## La₄Mn₃O₁₂ (I4/m, #87)
PBE results
atomic volume: 12 A^3/atom

## MnFeTeO6 (Pc)
r²SCAN+U results
D_calc: 5.71 g cm⁻³

## Cs₃PO₃Se (P2₁/m, #11)
G0W0 with the Bethe-Salpeter equation (from r²SCAN) results
computed G0W0+BSE optical gap: 4.82 eV
G0W0-BSE energy of the first direct exciton: 4.82 eV
computed binding energy of the exciton associated with the optical gap: 0.95 eV

## Mg4FeH6 (Cmmm)
r2SCAN results
net spin moment: 0.0 μB/atom

## Ca2Au2Pb (P4/mbm)
r2SCAN results
shear modulus: 23 GPa
Young's modulus E: 60 GPa

## Ca(OH)₂·H₂O (C2/m, #12)
r²SCAN+rVV10 results
heat of formation: -1.7 eV atom⁻¹

## Zr3Ti2Pt3 (P63/mcm)
r2SCAN results
heat of formation: -1.0 eV atom⁻¹

## Be4GaNTe4 (I-4)
r2SCAN results
atomic volume: 20 A^3/atom